{"compound": "Li₂PdSi₂", "space_group": "I4₁/amd", "method": "anisotropic Eliashberg theory in r2SCAN", "superconducting transition temperature from anisotropic Eliashberg theory with the r2SCAN functional [K]": 1.0}
{"compound": "NaLuRhH₆", "space_group": "F4̄3m", "method": "anisotropic Eliashberg theory in r2SCAN", "superconducting transition temperature from anisotropic Eliashberg theory with the r2SCAN functional [K]": 0.6}